Computed values

compound; case; functional; remark; two-surface average ionization energy (IE) [eV]; E_ea averaged over the two sides [eV]; theoretical band-gap energy (counting any surface states) [eV]
a free-standing (001) film of 6 cation layers cut from tetragonal (P42/nmc) ZrO2; indexed on a 3.6 × 3.6 × 5.2 Å cell, with 1 H2O taken up on each face per 26 Å² cell; HSE06 on r2SCAN+rVV10 geometries; "not checked against measurements; the film left that phase as it relaxed, and what it became depends on the search; sensitive to the arrangement of H; the k-mesh can miss a band edge"; 7.89; 2.32; 5.57